Simulation summary

| Crystal | System | Functional | Remark | Surface-normal kinetic energy of the escaping fragment at 44.04 fs [eV] | Surface-normal kinetic energy of the escaping fragment at 95.04 fs [eV] | Surface-normal kinetic energy of the escaping fragment at 149.04 fs [eV] | Surface-normal kinetic energy of the escaping fragment at 218.04 fs [eV] | Surface-normal kinetic energy of the escaping fragment at 305.03 fs [eV] | Surface-normal kinetic energy of the escaping fragment at 416.03 fs [eV] |
|---|---|---|---|---|---|---|---|---|---|
| monoclinic ZrO2(-111), starting from the bare surface, with 2 Br put in place of O at 6.8 per nm² | recoil ejection of ZrBr3 from the surface, 2.348 eV recoil of ZrBr3 as a whole along the outward surface normal, 3 Zr-Br bonds to the surface, Zr 2.12 Å below the highest atom, 1.33 nm² cell, 0 K, single trajectory, departing fragment = kicked atoms plus any ligands still attached, minus any atoms that broke away | r²SCAN molecular dynamics | may be off, as the trajectory didn't conserve energy well | 2.05 | 1.57 | 1.14 | 0.76 | 0.40 | 0.34 |